First-principles data

crystal  symmetry  theory  net magnetic moment [μB per atom]
Ta2Fe7  Fmmm, #69  DFT (r2SCAN)  1.68